Computed values

corundum (Al₂O₃), (Ge_Al + Zn_Al) complex, minimum-energy configuration at every charge state; HSE (remark: not checked against measurements); relaxation volume (charge +1, Fermi level at the valence band top): 5.9 Å³; relaxation volume (charge +1, Fermi level at the conduction band bottom): 14.1 Å³